formula  symmetry  system  functional  result  measured
CuLaOS  P4/nmm  ε_[110] = +3%, uniaxial  DFT (PBEsol)  calculated minimum vertical band gap 1.521 eV  unstrained CuLaOS (ZrCuSiAs type, P4/nmm): band gap = 3.1 eV (direct)
cubic Ge2In2O7  -  -  rev-vdW-DF2  effective mass of electrons 0.19 mₑ  -